Calculated properties

Formula; Space group; Method; Remark; Energy of mixing ΔE_mix (reference states: Pt₃Au₂ and Pt₃Ag₂, both in space group R3̄m) [meV atom⁻¹]
Ag2 Au4 Pt9; P1̄; SOGGA; doubtful: it includes the strain energy of another functional's geometry; -9.548